Calculations on rhombohedral BiNaO6Zr2 in R3 with SevenNet-0 (machine-learned potential) yield a formation energy of -2.59 eV/atom.

With MACE-MPA-0 (machine-learned potential), we obtain for orthorhombic Ba2LiO3 in Immm a formation energy of -2.17 eV/atom.

Calculations on orthorhombic As5Ga4In2P in Pmm2 with AM05 yield a formation energy of -0.29 eV/atom.

With HSE06, we obtain for orthorhombic KLiTe in Pnma a formation energy of -1.17 eV/atom.

With r2SCAN+SOC, we obtain for CaAgZn2 in R3m a formation energy of -0.21 eV/atom.

Calculations on HfZr2Ni in P4/mmm with HSE06 yield a formation energy of -0.14 eV/atom.

Calculations on trigonal Nb2S2Se4Ta in P3m1 with PET-OMat-S (machine-learned potential) (remark: doubtful: it includes the strain energy of another functional's geometry) yield a formation energy of -0.87 eV/atom.

With MACE-MPA-0 (machine-learned potential), we obtain for Mg2Hf3GeO10 in Cm a formation energy of -3.10 eV/atom.

With MACE-MPA-0 (machine-learned potential), we obtain for NiGaAs in F-43m a formation energy of -0.27 eV/atom.

With optB88-vdW, we obtain for Ti2InN in R3m (remark: doubtful: it includes the strain energy of another functional's geometry) a formation energy of -1.15 eV/atom.

With r2SCAN, we obtain for orthorhombic MoRu3 in Pmmn a formation energy of -0.04 eV/atom.

With MACE-MPA-0 (machine-learned potential), we obtain for tetragonal O4SbY in I41/a a formation energy of -2.51 eV/atom.

Calculations on BeCd2STe2 in I-4m2 with LDA yield a formation energy of -0.43 eV/atom.

With MACE-MPA-0 (machine-learned potential), we obtain for trigonal CsKNaSb in P-3m1 a formation energy of -0.43 eV/atom.

With LAK, we obtain for V5Al in P4/mmm (remark: doubtful: it includes the strain energy of another functional's geometry) a formation energy of -0.11 eV/atom.

With r2SCAN, we obtain for rhombohedral NiRu3Ti2 in R-3m a formation energy of -0.24 eV/atom.

With MS-PBEl, we obtain for tetragonal GeTaTi in I4/mmm a formation energy of -0.45 eV/atom.

With LDA, we obtain for hexagonal B6MgNb2 in P6/mmm a formation energy of -0.65 eV/atom.

With LDA+SOC, we obtain for rhombohedral GeMo3Nb3Sn in R3 (remark: doubtful: it includes the strain energy of another functional's geometry) a formation energy of -0.22 eV/atom.

With LDA, we obtain for tetragonal SbSc2Te in P4/mmm a formation energy of -1.19 eV/atom.

Calculations on ZrIrCoAl in F-43m with PET-OMat-S (machine-learned potential) yield a formation energy of -0.74 eV/atom.

With PBEsol, we obtain for La2TiInO6 in R-3 a formation energy of -2.88 eV/atom.

With HSE06, we obtain for orthorhombic MoSi2Ti in Immm (remark: doubtful: it includes the strain energy of another functional's geometry) a formation energy of -0.37 eV/atom.

With SG4, we obtain for monoclinic FrRbSe4 in C2/m a formation energy of -0.57 eV/atom.

Calculations on HfSi2C3 in Imm2 with PBEsol yield a formation energy of -0.08 eV/atom.

With MS1, we obtain for Er2SbO2 in I4/mmm a formation energy of -2.90 eV/atom.

With r2SCAN, we obtain for orthorhombic AlCuPd2 in Cmmm a formation energy of -0.60 eV/atom.

With PBEsol, we obtain for Ge4S2SeTe in C2/m a formation energy of -0.20 eV/atom.

With r2SCAN+rVV10, we obtain for monoclinic CoO8S2Sr in C2/m a formation energy of -1.97 eV/atom.

Calculations on orthorhombic HfNbNi in Ima2 with SevenNet-0 (machine-learned potential) yield a formation energy of -0.27 eV/atom.

Calculations on tetragonal Ba2OP2Sr2 in I4/mmm with PBEsol yield a formation energy of -1.61 eV/atom.

With AM05, we obtain for tetragonal GeLa2MoO8 in I-4 (remark: doubtful: it includes the strain energy of another functional's geometry) a formation energy of -2.61 eV/atom.